Calculated properties

| Compound | System | Theory | Remark | r(F-Si) at the TS, bond formed [Å] | r(B-O) at the TS, bond formed [Å] | B-F separation at the saddle point (bond broken in the reaction) [Å] | Lower bound on the magnitude of the transition-state imaginary frequency [cm-1] |
|---|---|---|---|---|---|---|---|
| amorphous SiO2 with 1.4 free OH per nm² | ligand transfer O* + BF3 → O-BF2* + F*, which hands F to a top Si atom (originally bonded to 4 O), 1.45 nm² cell | r²SCAN+rVV10 | one patch of a glass that a learned potential made; the site is in a strained three-membered ring; the surface is metastable, as it has a lower form | 1.90 | 1.49 | 1.53 | 108 |